First-principles data

- Ni2Si (Pnma), dissolved Al, rich limits set by the pure elements or spontaneous vacancies, ignoring other compounds: optB86b-vdW on r2SCAN geometries (remark: the same calculation in r2SCAN missed its lab check) equilibrium activation energy of diffusion by Ni vacancies, from its most stable site (Ni-rich) 4.81 eV, equilibrium activation energy of diffusion by Ni vacancies, from its most stable site (Si-rich) 1.59 eV
- Ni3Si (Pm-3m), tin impurity atoms dissolved, Δμi ≤ 0 and vacancy E_f ≥ 0 as the only bounds on the rich limits, no limits from other compounds: RPBE on r2SCAN geometries (remark: the same calculation in r2SCAN missed its lab check; this route is in doubt) equilibrium activation energy of diffusion by Ni vacancies, from its most stable site (Ni-rich) 4.02 eV, equilibrium activation energy of diffusion by Ni vacancies, from its most stable site (Si-rich) 1.40 eV
- NiSi2 (Fm-3m), cobalt impurity atoms dissolved, Δμi ≤ 0 and vacancy E_f ≥ 0 as the only bounds on the rich limits, no limits from other compounds: optB86b-vdW on r2SCAN geometries (remark: the same calculation in r2SCAN missed its lab check; this route is in doubt) equilibrium activation energy of diffusion by Ni vacancies, from its most stable site (Ni-rich) 5.82 eV, equilibrium activation energy of diffusion by Si vacancies, from its most stable site (Ni-rich) 1.61 eV, equilibrium activation energy of diffusion by Ni vacancies, from its most stable site (Si-rich) 4.82 eV, equilibrium activation energy of diffusion by Si vacancies, from its most stable site (Si-rich) 3.56 eV